Calculated properties

Calculations on a substrate-free (-201) film of beta-Ga2O3 (C2/m) made up of 6 cationic layers (12.2 × 3.0 × 5.8 Å cell setting, 2×1 lateral supercell, uptake of 2 NH3 per 45 Å² of each surface) with r²SCAN+rVV10 (remark: not checked against measurements) yield a σ_surf along the 6.08 Å cell vector (tension-positive convention) of -0.64 N/m, a surface stress τ transverse to the 6.08 Å unit-cell edge (τ > 0 tensile) of -1.04 N/m and a surface shear stress magnitude along the 6.08 Å cell vector of 0.03 N/m.